Calculations on the transition state of the gas-phase protolysis Pt(CH3)(cod)I + HI → Pt(cod)I2 + CH4 (singlet path; cod: 1,5-cyclooctadiene) with ωB97X-D3(BJ) yield a bond-breaking Pt···C distance of 2.20 angstrom, a breaking-bond Pt-C MBO of 0.62, a bond-breaking H···I distance of 1.96 angstrom, a breaking-bond H-I MBO of 0.49, an incipient Pt–I bond distance of 3.11 angstrom and a MBO of the forming Pt–I bond of 0.29.
Calculations on the product complex of the gas-phase ligand exchange Pt(CH3)2(CO)2 + AlH3 → PtH(CH3)(CO)2 + AlH2(CH3) (singlet) with ωB97X-D3(BJ) yield a Pt-C bond length (bond that breaks during the reaction) of 3.80 angstrom, a Mayer bond order for the platinum–carbon bond that undergoes cleavage in the reaction of 0.00, an Al-H bond length (bond that breaks during the reaction) of 2.91 angstrom, a Mayer bond order for the aluminum–hydrogen bond that undergoes cleavage in the reaction of 0.03, a Pt–H distance (bond formed in the reaction) of 1.58 angstrom and a MBO of the Pt–H bond that forms in the reaction of 0.84.
Calculations on the gas-phase protolysis Pt(CH3)3Cp + HBr → Pt(CH3)3Br + CpH with ωB97X-D3(BJ) yield a Pt–C bond distance (reacting bond, first reactant) of 2.32 angstrom, a Mayer's bond order for the reacting platinum-carbon bond in the first-listed reactant of 1.37, a Pt Hirshfeld charge (first reactant) of 0.49 e, a length of the reacting H–Br bond in the second reactant of 1.42 angstrom and a H–Br Mayer bond order in the second reactant (reacting bond) of 0.99.